We ran r²SCAN on the AgZn/AlN(0001) contact and found that its interface energy is 1.55 J/m². We ran r2SCAN+rVV10 on P63/mmc K3Bi(10-11) on I4/mmm K2HgO2(101) and found that its work of separation is 0.56 J/m², its shortest distance across is 2.59 Å and its interface dipole is 1.20 eV. We ran r2SCAN+rVV10 on Cs₂Se₃(110) deposited on Sb₂TeSe₂(0001) and found that its work of separation is 0.24 J/m² and its shortest distance across is 3.32 Å. We ran r2SCAN with HSE06 band edges on the ScCo/6H-SiC(0001̄) contact (remark: this method failed its lab check) and found that its electron barrier is 1.76 eV and its hole barrier is 1.15 eV. We ran r²SCAN on the HfGa₂/BeTe(110) contact and found that its interface energy is 0.93 J/m². When AuSn₄(010) deposited on InGaSb₂(100) [zincblende (110)] is calculated with r2SCAN+rVV10 (remark: this method failed a lab check: work of separation), the work of separation is 0.62 J/m². We ran r2SCAN with HSE06 band edges on the HfGe/Si(111) contact and found that its electron barrier is 0.04 eV and its hole barrier is 1.08 eV. We ran r2SCAN+rVV10 on SrMg(110) deposited on TaP(101) and found that its work of separation is 2.69 J/m², its shortest distance across is 2.46 Å and its contact potential is -2.62 eV. When Zr₂Ni(101) deposited on AlN(101̄0) is calculated with r2SCAN+rVV10 (remark: this method failed a lab check: work of separation), the work of separation is 2.99 J/m². We ran r2SCAN+rVV10 with HSE06 band edges on the YPd₃(110)/Ag₂O₃(010) interface (remark: this method failed a lab check: a barrier's change between two metals on one substrate) and found that its electron barrier is 0.22 eV and its hole barrier is 1.48 eV. When P63/mmc AgAlO2(10-10) on R-3m RbDyS2(10-14) is calculated with r2SCAN+rVV10, the work of separation is 0.82 J/m², the shortest distance across is 2.27 Å and the interface dipole is 0.69 eV. We ran r2SCAN+rVV10 with HSE06 band edges on Ag(111) in contact with Ta₂O₅(100) (B-type pentoxide type) and found that its electron barrier is 0.47 eV.